First-principles data

| formula | symmetry | case | observed | theory | remark | result |
|---|---|---|---|---|---|---|
| MgHgF4 | Cmmm | under -0.8% of biaxial strain in the (100) plane ({110} on the underlying tetragonal axes) | - | PBE | - | computed widest band gap in the vicinity of the Fermi level 2.089 eV; computed E$_{LUMO}$ − E$_{HOMO}$ 2.089 eV |
| MgO | P42/mnm | neutral Mg interstitial, 32-atom cell | undoped MgO (Fm-3m): band gap 7.8 eV (direct) | HSE06@PBE | - | computed widest band gap in the vicinity of the Fermi level 3.940 eV; computed E$_{LUMO}$ − E$_{HOMO}$ 1.140 eV |
| Cl$_2$Sr | Pnnm, orthorhombic | Br-for-Cl substitution (BrCl), 1 of 16 replaced | undoped Cl2Sr (Fm-3m): band gap 7.5 eV | PBE | - | computed widest band gap in the vicinity of the Fermi level 4.868 eV; computed E$_{LUMO}$ − E$_{HOMO}$ 4.868 eV |
| corundum-type Cr$_2$O$_3$ | - | - | band gap 3.3 eV (crystalline) | PBEsol | - | computed widest band gap in the vicinity of the Fermi level 1.386 eV; computed E$_{LUMO}$ − E$_{HOMO}$ 1.386 eV |
| 2H-AgCoO$_2$ | P6$_3$/mmc, hexagonal | neutral O-site vacancy (VO), 32-site supercell | - | HSE06 | - | computed widest band gap in the vicinity of the Fermi level 2.185 eV; computed E$_{LUMO}$ − E$_{HOMO}$ 2.185 eV |
| ClCrO | - | Sn-for-Cr substitution (SnCr) in a sheet, 1 of 8 replaced | - | PBE+U | doubtful | computed widest band gap in the vicinity of the Fermi level 1.081 eV |
| ordered Si$_{0.5}$Ge$_{0.5}$ | C2/m, monoclinic | neutral Ge on the Si site (GeSi) (site 3 of 3), 36-site supercell | Si0.5Ge0.5 (alloy, amorphous): optical gap 1.43 eV (film, hydrogenated a-Si,Ge:H, about 50 at.% Ge, magnetron sputtered, Tauc plot) | HSE06@PBE | - | computed widest band gap in the vicinity of the Fermi level 1.008 eV; computed E$_{LUMO}$ − E$_{HOMO}$ 1.008 eV |
| alpha-CdO$_4$S | - | N-for-O substitution (NO) (site 3 of 3), 1 of 16 replaced | - | HSE06 | doubtful | computed widest band gap in the vicinity of the Fermi level 2.612 eV |
| Al$_2$In$_5$P$_7$ | Cm, monoclinic | Hg-for-Al substitution (HgAl) (site 1 of 2), 1 of 6 replaced | - | r2SCAN+D4 | - | computed widest band gap in the vicinity of the Fermi level 1.455 eV; computed E$_{LUMO}$ − E$_{HOMO}$ 0.000 eV |
| InN$_3$Sc$_2$ | P$\bar{3}$m1, trigonal | Cd-for-In substitution (CdIn), 1 of 8 replaced | - | SCAN | - | computed widest band gap in the vicinity of the Fermi level 1.228 eV; computed E$_{LUMO}$ − E$_{HOMO}$ 0.000 eV |
| BiSbSeTe$_2$ | Cm, monoclinic | Br-for-Te substitution (BrTe) (site 1 of 4), 1 of 12 replaced | - | PBE0 | - | computed widest band gap in the vicinity of the Fermi level 0.423 eV; computed E$_{LUMO}$ − E$_{HOMO}$ 0.000 eV |
| Al$_3$As$_2$P | Cm, monoclinic | neutral As-site vacancy (VAs) (site 3 of 4), 36-site supercell | - | HSE06 | - | computed widest band gap in the vicinity of the Fermi level 0.748 eV; computed E$_{LUMO}$ − E$_{HOMO}$ 0.575 eV; net μ$_{spin}$ per cell 1 μB; largest on-site spin moment 0.061 μB |
| ordered In$_{0.75}$Ga$_{0.25}$Se | P3m1, trigonal | S-for-Se substitution (SSe) (site 4 of 4), 1 of 16 replaced | - | HSE06@PBE | - | computed widest band gap in the vicinity of the Fermi level 1.025 eV; computed E$_{LUMO}$ − E$_{HOMO}$ 1.025 eV |
| Sc3InN4 | R-3m | C substituting for N (next to 3 In and 3 Sc), 6.25% C | - | PBEsol | - | computed widest band gap in the vicinity of the Fermi level 0.454 eV; computed E$_{LUMO}$ − E$_{HOMO}$ 0.000 eV |
| ordered MoSSe$_{0.25}$Te$_{0.75}$ | Pm, monoclinic | neutral Se on the Te site (SeTe) (site 3 of 3), 24-site supercell | - | PBE0 | - | computed widest band gap in the vicinity of the Fermi level 1.978 eV; computed E$_{LUMO}$ − E$_{HOMO}$ 1.978 eV |
| beta-NaS | - | - | - | PBE+D4 | - | computed widest band gap in the vicinity of the Fermi level 1.170 eV; computed E$_{LUMO}$ − E$_{HOMO}$ 1.170 eV |